Task: estimate the GW (G₀W₀@r2SCAN) result for MgCdZnTe3 in R3m.
Answer: theoretical VBM–CBM gap 2.23 eV

Q: What does PBEsol give for Ti6Ga2P in P-62m?
A: The theoretical VBM–CBM gap is 0.00 eV.